Task: estimate the DFT-r2SCAN result for an amorphous SiO2/HfO2 gate stack with 75% Ag–25% Sm oxide dipole layer (remark: a learned potential made the glass).
Answer: added thickness 2.15 Å and energy per cation relative to the crystalline oxide -0.008 eV

Q: What does r2SCAN+rVV10 with HSE06 band edges give for 1L-CaI2/1L-Sb2Te3 (remark: this method failed a lab check: barrier for holes)?
A: The valence-band offset (Sb2Te3 minus CaI2) is 1.94 eV.